First-principles data

r2SCAN+rVV10 predicts that initially clean monoclinic HfO2(-111) with 0.8 × 10¹⁴ O atoms per cm² replaced, each by 2 F atoms (cell area 1.31 nm²) (remark: from a provisional projection) has a mean F-Hf ICOHP (added F bonded to 1 Hf) of -5.14 eV and a mean F-Hf bond order ICOBI (added F bonded to 1 Hf) of 0.55.